Simulation summary

PBEsol predicts that a (101)-oriented surface of strontium copper sulfide (SrCu2S2) (I4/mmm, No. 139) (10.7 Å slab) has a conduction band minimum below the vacuum level of 3.8 eV.
PBEsol gives Mg4S3Te (Pm, No. 6) a theoretical VBM–CBM gap of 2.0 eV.
r2SCAN gives sodium copper arsenide (NaCuAs) (P6_3/mmc, No. 194) a lattice constant a of 4.002 Å and a c-axis length of 8.801 Å.
r2SCAN gives a (11-20)-oriented surface of Ge2SiC (P3m1, No. 156) (7.1 Å slab) (remark: doubtful: it includes the strain energy of another functional's geometry) a surface energy σ of 0.6 J/m2.
LDA predicts that a neutral zinc vacancy in magnesium zinc oxide (MgZnO2) (P3m1, No. 156) (+1.5% biaxial strain in the (0001) plane, 36-atom supercell) has a mean radial shift ⟨Δr⟩ of the defect's first neighbours (negative if inward) of 0.277 Å and a largest displacement of a host atom of 0.569 Å.
PBEsol gives a neutral Li vacancy in LiAlH4 (I41/a) (60-atom cell) a mean radial shift ⟨Δr⟩ of the defect's first neighbours (negative if inward) of 0.029 Å and a largest displacement of a host atom of 0.179 Å.
PBE gives the Fe-Pd-Pt compound Fe2PdPt5 (Fmmm, No. 69) a DOS near E_F (about ±0.4 eV) of 1.012 states/eV per atom, a spin polarization near E_F of -13.42 %, a largest atomic spin magnetic moment of 3.116 μ_B and an E_mix (ref. FePd3 and FePt3, both Pmmm) of -22.77 meV/atom.
PBE gives a (10-10) film of Sr2MgH6 (about 9 Å thick (on the ordered crystal's own axes), with I for the outermost H) a VBM depth below vacuum of 5.1 eV.
PBE predicts that a (110)-oriented surface of silver selenide (AgSe) (F-43m, No. 216) (10.5 Å slab) has a work function Φ of 5.8 eV.
PBEsol gives a (10-10)-oriented surface of dihafnium sulfide (P6_3/mmc, No. 194) (8.7 Å slab) a surface energy σ of 2.3 J/m2.
HSE06@PBE gives a (10-10)-oriented surface of wurtzite cadmium sulfide (7.3 Å slab) a theoretical VBM–CBM gap of 2.5 eV. Experiment gives bulk CdS (greenockite, P63mc) a band gap of 2.4 eV.
PBEsol gives a (100)-oriented surface of Mg-Pb compound MgPb (Pmma, No. 51) (13.3 Å slab) a surface energy σ of 0.5 J/m2.
PBE+D3(BJ) gives zirconium replacing hafnium in SnHfS3Se (P3m1, No. 156) (1/4 substitution) a lattice constant a of 3.667 Å, a c-axis length of 11.69 Å, an average distance from the dopant site to its 6 nearest neighbors of 2.622 Å and a relative change in volume per atom of 0.083 %.
PBE gives a (010)-oriented surface of strontium calcium silicide (SrCaSi) (Pnma, No. 62) (9.8 Å slab) (remark: doubtful: it includes the strain energy of another functional's geometry) a surface energy σ of 0.8 J/m2.
PBE gives a (111)-cut slab of iron (about 8 Å thick, with nickel in place of the outermost iron) an average nearest-neighbour interatomic distance of 2.392 Å, a thickness t measured between outermost atomic centres of 7.127 Å and a distance from a substituted site to the nearest host atom in the film of 2.320 Å.
PBEsol predicts that a neutral zinc vacancy in zinc metasilicate (Imm2, No. 44) (30-atom supercell, referenced to the pure elements) has a ΔE_f of 4.7 eV.
LDA predicts that the (11-20) surface of Mg3SSe2 (P3m1) (4.1 Å film) has a theoretical VBM–CBM gap of 2.7 eV.
PBE gives a (10-10)-oriented surface of tin germanide (SnGe) (P6_3mc, No. 186) (3.7 Å thick hydrogen-passivated film) a conduction band minimum below the vacuum level of 3.5 eV.
LDA predicts that Sn2S3Se (R-3m, No. 166) has a volume of 23 Å³ per atom.
rev-vdW-DF2 predicts that rhenium replacing tantalum in TaHf3Se7Te (P3m1, No. 156) (1/4 substitution) (remark: doubtful: it includes the strain energy of another functional's geometry) has a substitution energy E_sub of 1.5 eV.
PBEsol gives a (010)-oriented surface of scandium aluminum nitride (Sc2AlN3) (Immm, No. 71) (8.9 Å slab) a theoretical minimum direct energy gap of 0.609 eV.
PBEsol predicts that the (001) surface of AuGa (Pnma) (6.3 Å film) has a surface energy σ of 1.0 J/m2.
PET-MAD-S 1.6 (machine-learned potential) predicts that tantalum niobium nitride (TaNb3N4) (Imm2, No. 44) has a lowest optical phonon frequency at Γ (imaginary shown as negative) of 144.1 cm⁻¹.
HSE06@PBE gives an atomically thin sheet of SnZnI4Br2 a conduction band minimum below the vacuum level of 4.9 eV.